When PbAuCl₃ (Pm, No. 6) is calculated with r2SCAN, the enthalpy of formation is -0.9 eV atom⁻¹.